Computed values

r2SCAN+rVV10 gives the band of the bend of CH bonded to two C (the 4th highest in wavenumber of 8 such; 2 modes per cell) at the reacting site after the step O-H* + SiPh(OMe)3 → O-SiPh(OMe)2* + MeOH on α-cristobalite SiO2(101) surface with 4.9 single silanol groups per nm² (1.6 nm² surface cell) (remark: not checked against measurements; the product may have lower forms) an out-of-plane IR intensity per cell of 0.1 km/mol.